Calculated properties

DD-PBE0 on HSE06 geometries run on AlN, Li_Al-S_N associate, charge +2, spin 3/2, about C3v symmetry, nucleus: Al with 4 N at 1.87 to 1.89 Å, 1.89 Å from the atom with the most spin, mean of 6 alike (remark: the ground state is unsure; the sign means little, as η is near 1) finished: quadrupole coupling eQVzz/h of ²⁷Al = -3.60 MHz